According to r2SCAN+rVV10, the reaction C2H4(g) → C2H4* (addition to dangling bonds; one C atom bonds to each site) at two neighbouring top atoms (bare C and bare C) on otherwise H-passivated 4H-SiC(000$\bar{1}$) (0.98 nm² cell) has a smaller of the two new C–C bond distances in the product structure of 1.57 Å and a newly formed C–C bond length in the product (longer of two) of 1.57 Å.